the study of a defect (r2SCAN+rVV10, against HSE06's band edges) predicts that P on S's site in YBS3 (Pna21) has an energy of formation of the defect with the Fermi energy at the gap centre, in the growth limit that favours it of 2.32 eV. the study of a defect (r2SCAN+rVV10, against HSE06's band edges) predicts that H_i in K2ThS3 (C2/m) has an energy of formation of the defect with the Fermi energy at the gap centre, in the growth limit that favours it of 1.54 eV. the study of a defect (r2SCAN, against HSE06's band edges) predicts that interstitial H in Na3RhCl6 (P-31c) has an energy of formation of the defect with the Fermi energy at the gap centre, in the growth limit that favours it of 1.58 eV. the study of a defect (r2SCAN, against HSE06's band edges) predicts that La_Th in Th5O6Se4 (I4/mmm) has an energy of formation of the defect with the Fermi energy at the gap centre, in the growth limit that favours it of -0.01 eV. the study of a defect (r2SCAN+rVV10, against HSE06's band edges) gives interstitial H in CsS3 (P-1) an energy of formation of the defect with the Fermi energy at the gap centre, in the growth limit that favours it of 1.18 eV. the study of a defect (r2SCAN, against HSE06's band edges) predicts that H_i in Li2Mg2AlP3 (Imm2) has an energy of formation of the defect with the Fermi energy at the gap centre, in the growth limit that favours it of 1.46 eV and an E_f(H_i⁺, EF = E_VBM) of 0.36 eV. the study of a defect (r2SCAN, against HSE06's band edges, with one trapped carrier's self-interaction removed) predicts that H_i in SrCa2Sb2 (Pnma) has an energy of formation of the defect with the Fermi energy at the gap centre, in the growth limit that favours it of 0.30 eV. the study of a defect (r2SCAN+rVV10, against HSE06's band edges) predicts that Ga_Sn in ThSnS4 (I4_1/a) has an energy of formation of the defect with the Fermi energy at the gap centre, in the growth limit that favours it of 0.64 eV, a hν_max of the emission band of 0.85 eV and a defect capture barrier Eb (classical) of 0.32 eV.